## rocksalt InP, on the lattice of InAs
PBEsol results
average nearest-neighbor distance ⟨dNN⟩: 2.828 Å
mean P-site bond distance (CN = 6): 2.828 Å

## Zr3SiO8 [R-3m], on the lattice of Zr3TiO8
PBEsol results
average nearest-neighbor distance ⟨dNN⟩: 2.068 Å
mean Si-site bond distance (CN = 8): 2.035 Å